Simulation summary

r2SCAN+rVV10 gives a C atom (in C4H4; bonded to H and 2 C, and to W of the surface) of reacted thiophene (split into C4H4 (on W) and S (on W)) on adsorbate-free W(110) (surface coverage 0.88 nm⁻²) (remark: other products may be lower) a C-H bond distance of 1.09 Å, a r(C-C) of 1.44 Å, a d(C–W_surf) of 2.27 Å and a height z (z = 0 at the top heavy atom of the adsorbate-free surface) of 2.3 Å.

r2SCAN+rVV10 predicts that a C atom (in C4H12NSi; bonded to 3 H and Si; one of 2 alike) of the adsorbed product of the step O-H* + SiMe2(NMe2)2 → O-SiMe2(NMe2)* + HNMe2 on hydroxylated monoclinic HfO2(-111), with 2.3 terminal OH and 2.3 bridging OH per nm² (coverage 0.76 per nm²) (remark: the product may have lower forms) has a C-H bond distance of 1.09 Å, a C-Si bond distance of 1.87 Å and a height z (z = 0 at the top heavy atom of the adsorbate-free surface) of 2.8 Å.

r2SCAN+rVV10 gives a C atom (in C3H6O2; bonded to 2 H and 2 C) of reacted EtCOOH (inserted into a surface Si-Si bond) on dimerized Si(100) (2×1) with a monolayer of Cl, one on each dimer atom (surface coverage 0.85 nm⁻²) (remark: other products may be lower) a C-H bond distance of 1.09 Å, a minimum bond distance r_min(C–C) of 1.52 Å, a d_max(C–C) of 1.53 Å and a height z (z = 0 at the top heavy atom of the adsorbate-free surface) of 0.9 Å.

DFT (r2SCAN) predicts that the H-C pair (H(i)–C(i)) in 4H-silicon carbide (4H structure, net charge 0, Cs-symmetric geometry) has a C-H bond distance at the defect site of 1.095 Å and a total spin magnetic moment of 1 Bohr magnetons.

r2SCAN+rVV10 predicts that a C atom (in C2H6GaO3; bonded to 3 H and Ga) of the adsorbed product of the step O-GaMe2* + O3 → O-GaMe(CH2-OOOH)* (earlier: GaMe3 binds at O-H and loses Me as CH4) on α-cristobalite SiO2(101) with 4.9 Q³ silanols/nm² (surface coverage 0.61 nm⁻²) (remark: the product may have lower forms) has a C-H bond distance of 1.09 Å, a C-Ga bond distance of 1.94 Å and a height z (z = 0 at the top heavy atom of the adsorbate-free surface) of 1.7 Å.

r2SCAN+rVV10 gives a C atom (bonded to H, 2 C and Co; one of 9 alike) of intact adsorbed CoCp2 on Ru(0001), with a quarter layer of O in hcp hollows (2×2) (coverage 0.99 per nm²) a C-H bond distance of 1.08 Å, a r(C-C) of 1.43 Å, a C-Co bond distance of 2.03 Å and a height z (z = 0 at the top heavy atom of the adsorbate-free surface) of 4.0 Å.

r2SCAN+rVV10 predicts that a C atom (bonded to 2 H, C and Ru; one of 2 alike) of intact adsorbed tricarbonyl(2,3-dimethylbutadiene)ruthenium on RuAl(110) (clean surface) (surface coverage 1.00 nm⁻²) (remark: at best metastable, as a reacted form is lower) has a C-H bond distance of 1.08 Å, a r(C-C) of 1.42 Å, a C-Ru bond distance of 2.19 Å and a height z (z = 0 at the top heavy atom of the adsorbate-free surface) of 4.0 Å.

r2SCAN+rVV10 predicts that a C atom (bonded to H and 2 C, and to Ir of the surface; C-C 1.50 to 1.52 Å, C-surface Ir 2.10 Å; one of 2 alike) of intact adsorbed RuCp2 on bare Ir(111) (coverage 0.98 per nm²) (remark: partly dissociated, with a bond stretched by over 18%; at best metastable, as a reacted form is lower) has a C-H bond distance of 1.10 Å and a height z (z = 0 at the top heavy atom of the adsorbate-free surface) of 2.1 Å.

r2SCAN+rVV10 gives a C atom (bonded to 3 H and C) of intact adsorbed Pt(MeCp)Me3 on bare α-Al2O3(0001) (coverage 0.73 per nm²) a C-H bond distance of 1.09 Å, a r(C-C) of 1.49 Å and a height z (z = 0 at the top heavy atom of the adsorbate-free surface) of 2.9 Å.

r2SCAN+rVV10 gives a C atom (bonded to H and 2 C, and to Ti of the surface; one of 2 alike) of intact adsorbed benzaldehyde on TiN(100) (clean surface) (surface coverage 0.86 nm⁻²) a C-H bond distance of 1.09 Å, a minimum bond distance r_min(C–C) of 1.42 Å, a d_max(C–C) of 1.43 Å, a d(C–Ti_surf) of 2.68 Å and a height z (z = 0 at the top heavy atom of the adsorbate-free surface) of 2.5 Å.

r2SCAN+rVV10 predicts that a C atom (bonded to 2 H, C and P) of gaseous butylphosphonic acid (BuPO3H2) (isolated gas-phase molecule) has a C-H bond distance of 1.09 Å, a r(C-C) of 1.53 Å and a C-P bond distance of 1.79 Å.

r2SCAN+rVV10 predicts that a C atom (bonded to H, O and C, and to 2 Mo of the surface) of intact adsorbed MeCHO on Mo(110)-(2×1)-O (θ = 1/2, 3-fold hollow sites) (surface coverage 0.89 nm⁻²) has a C-H bond distance of 1.10 Å, a C-O bond distance of 1.40 Å, a r(C-C) of 1.51 Å, a smallest r(C–Mo) to a substrate atom of 2.36 Å, a largest C(adsorbate)–Mo(surface) bond distance of 2.69 Å and a height z (z = 0 at the top heavy atom of the adsorbate-free surface) of 0.9 Å.

r2SCAN+rVV10 gives a C atom (bonded to 3 H and C) of intact adsorbed EtSH on InP(110) (clean surface) (surface coverage 0.68 nm⁻²) a C-H bond distance of 1.09 Å, a r(C-C) of 1.51 Å and a height z (z = 0 at the top heavy atom of the adsorbate-free surface) of 3.4 Å.

r2SCAN+rVV10 gives a C atom (bonded to 3 H and C; one of 2 alike) of intact adsorbed Ru(EtCp)2 on bare (-111) surface of monoclinic ZrO2 (surface coverage 0.75 nm⁻²) a C-H bond distance of 1.09 Å, a r(C-C) of 1.53 Å and a height z (z = 0 at the top heavy atom of the adsorbate-free surface) of 2.7 Å.

r2SCAN+rVV10 predicts that a C atom (bonded to H, O and 2 C) of intact adsorbed iPrOH on CoSi2(111) (bare, Si-Co-Si termination) (surface coverage 0.91 nm⁻²) has a C-H bond distance of 1.09 Å, a C-O bond distance of 1.50 Å, a r(C-C) of 1.51 Å and a height z (z = 0 at the top heavy atom of the adsorbate-free surface) of 2.7 Å.

r2SCAN+rVV10 predicts that a C atom (bonded to H and 2 N; C-N 1.32 to 1.34 Å) of intact adsorbed 1,2,4-triazole on adsorbate-free Cu(111) (surface coverage 1.14 nm⁻²) has a C-H bond distance of 1.08 Å and a height z (z = 0 at the top heavy atom of the adsorbate-free surface) of 4.2 Å.